compound  system  method  remark  E_elec(products) − E_elec(reactants) [eV]  ΔG at 200 °C with each gas at 1 bar [eV]  ΔG at 300 °C with each gas at 1 bar [eV]  ΔG at 400 °C with each gas at 1 bar [eV]
reaction Ni(Me-amd)2(g) + 4 AlH3(N(CH3)3)(g) → NiAl3(s) + AlH2(Me-amd)(g) + CH3NC(CH3)NCH2(g) + 4 N(CH3)3(g) + 11/2 H2(g)  Me-amd: N,N'-dimethylacetamidinate  r²SCAN+rVV10//rev-vdW-DF2  this method missed its lab check, putting depositions too far uphill  -1.51  -5.79  -6.59  -7.40